[MACE-MPA-0 (machine-learned potential)] Se3Sn2Sr (P-3m1), As_Se defect (next to 6 Sn), site fraction 1/12: substitution energy = 1.13 eV
[r2SCAN] FeNi4Pd (C2/m), (110) face, 6.4 Å thick film: magnetic moment = 1.11 μB per atom
[LDA] Ag4Al (I4/m), (110) face, 13.5 Å thick film (remark: doubtful: it includes the strain energy of another functional's geometry): surface energy = 1.41 J/m²
[rMS-RPBEl] Ge8S3SeTe4, nanosheet (remark: doubtful): electron affinity = 3.35 eV
[PBEsol] CoSiZr (P4/nmm), (100) face, 16.7 Å thick film: work function = 3.99 eV
[r2SCAN] CNbV (P3m1), Vac_C[0] defect (next to 6 V), 36 atoms per supercell: mean outward shift of the defect site's first shell of neighbours = 0.055 Å, largest shift of a host atom = 0.064 Å
[PBEsol] Ga6GePd8Sn (R3): volume = 15.1 Å³ per atom
[HISS] ordered Rb0.2K0.8F (C2/m), (100) face, 11.0 Å thick film: ionization energy = 7.47 eV
[r2SCAN] Au3Ag4 (C2/m): lattice constant a = 13.93 Å, lattice constant b = 2.825 Å, lattice constant c = 7.081 Å, density = 13.63 g/cm³, mean distance to the nearest neighbour = 2.778 Å, β of the conventional cell = 116.7 °
[PBEsol] osbornite (NTi), Na_Ti defect, site fraction 1/27: substitution energy = 3.60 eV
[HSE06] Sr3ZnN (R-3m), Ni substituting for Zn, 1 in 7: density of states within about 0.4 eV of the Fermi level = 0.538 states/eV per atom
[HSE06] Sc4PtNi2Au (R-3m), (10-10) surface, 6.6 Å film: work function = 3.35 eV